Simulation summary

insertion ZrCl₄(g) + SiHCl(g) → Zr(SiHCl₂)Cl₃(g) by ωB97X-D3(BJ) (remark: the bond is only partly broken in the product) → Hirshfeld charge on the Zr in the product 0.49 e, Hirshfeld charge on the Si in the product 0.21 e